At the PBEsol + Boltzmann transport with a constant relaxation time level, YMg2Cu9 (P63/mmc) (r2SCAN structure) (remark: the same calculation in r2SCAN missed its lab check on Hall coefficients for a constant mean free path; so anisotropic that a polycrystal's value can lie far from the mean) shows an ordinary weak-field Hall coefficient at 295 K (negative if electron-like) (field along a) of 3.15 ×10⁻¹⁰ m³/C, an ordinary weak-field Hall coefficient at 295 K (negative if electron-like) (field along c) of -0.501 ×10⁻¹⁰ m³/C and an ordinary weak-field Hall coefficient at 295 K (negative if electron-like) (averaged over directions) of 1.93 ×10⁻¹⁰ m³/C.